First-principles data

At the RPBE//rev-vdW-DF2 level, the reaction HN(CH3)2* → N(CH3)2* + H* on Al-terminated γ-TiAl(110) precovered with 17.5 Al per nm² (A = 1.37 nm²) (remark: not checked against measurements) shows a ΔrE for separately adsorbed species of -0.14 eV.

According to DFT (r2SCAN), SiGe (F-43m) with Cd replacing 1.56% of the Si atoms (3.7×10²⁰ cm⁻³) (ordered alloy, neutral dopants in a periodic supercell, undoped r2SCAN lattice parameters, without SOC) (remark: not checked against measurements; its carriers are neither clearly free nor bound; the valence band edge is ill-defined) has a dopant-induced energy shift of the lowest-lying state split from the valence-band edge of -0.271 eV, a Bloch spectral weight of the lowest level of the split VBM of 40 %, an energy shift upon doping of the second-lowest component of the split valence band maximum of 0.279 eV and a spectral weight of the second-lowest sublevel of the split valence band edge of 58 %.

At the binary-encounter-Bethe (BEB) theory on G0W0 levels//ωB97X-D3(BJ) level, gaseous OsF3 (name: osmium trifluoride) (remark: not checked against measurements) shows a total electron-impact ionization cross section at 10 eV of 0.00271 Å², a total electron-impact ionization cross section at 12 eV of 0.204 Å², a total electron-impact ionization cross section at 15 eV of 0.737 Å², a total electron-impact ionization cross section at 20 eV of 2.24 Å², a total electron-impact ionization cross section at 30 eV of 4.90 Å² and a total electron-impact ionization cross section at 50 eV of 7.47 Å².

At the RPBE level, diffusion of the W self-interstitial along the (103)[010] symmetric tilt grain boundary in C11b WSi2 (remark: not checked against measurements; a path might leave an antisite behind; may depend on the cell's width) shows a migration energy along [-301] of 3.79 eV, an excess migration barrier over bulk for the easiest direction of 0.67 eV and a migration barrier in the easiest direction minus the bulk's, plus the segregation energy of -2.55 eV.